Simulation summary

Within scalar-relativistic CCSD(T), a pair of neutral Se and I atoms in vacuum (lowest state found, E(AB) − E(A) − E(B)) (remark: not checked against measurements) is found to have an E_int at R = 2.4 Å of -2.027 eV.